Computed values

Formula & Space group & Case & Functional & Mean distance to the nearest neighbour [Å] & Shortest distance from K to its first shell of neighbours [Å] & Longest distance from K to its first shell of neighbours [Å] \\
\hline
K2Ga2As3 & P21/c & +2.25% uniaxial strain along [100], other dimensions held & HSE06 hybrid DFT & 2.712 & 3.199 & 3.798 \\